Computed values

low cristobalite (SiO2), at 2.5 GPa
functional: GGA-PBEsol
mean electron mass: 0.49 m_e
experiment: SiO2 (amorphous): electron mass = 0.5 m_e (film, tunnelling effective mass, thermally grown thin oxide, Fowler-Nordheim tunnelling)

BaFe2HfO6 (R3, no. 146)
functional: GGA-PBEsol
remark: doubtful
mean electron mass: 6.22 m_e

2H-WSSe, -1% biaxial strain in the (0001) plane
functional: GFN1-xTB (tight binding)
mean electron mass: 0.56 m_e

Ti3N2O3 (Cm, no. 8), +0.5% biaxial strain in the (010) plane
functional: r²SCAN
mean electron mass: 0.95 m_e

8H-ZnS (P63mc)
functional: r²SCAN
mean electron mass: 0.20 m_e
experiment: ZnS (phase not stated): electron mass = 0.28 m_e (300 K)

BAs (F-43m, no. 216), on the lattice of BP
functional: GGA-PBE
mean electron mass: 0.29 m_e

Cd4SnS6 (Cc, no. 9)
functional: GGA-PBEsol
mean electron mass: 0.16 m_e

Ge2HfSnO6 (P4/mmm, no. 123)
functional: r²SCAN
mean electron mass: 0.31 m_e

Hf3ZrO8 (P1, no. 1), -0.75% biaxial strain in the (001) plane
functional: r²SCAN
mean electron mass: 1.77 m_e

Pb4SnSeTe4 (Imm2, no. 44), +2.4% uniaxial strain along [001], other dimensions held
functional: GGA-PBE
mean electron mass: 0.15 m_e

KAgCl2 (Cm, no. 8)
functional: GGA-PBEsol
mean electron mass: 0.40 m_e

Cd4ZnSe5 (I-4m2, no. 119), -0.8% uniaxial strain along [001]
functional: mBJ
mean electron mass: 0.17 m_e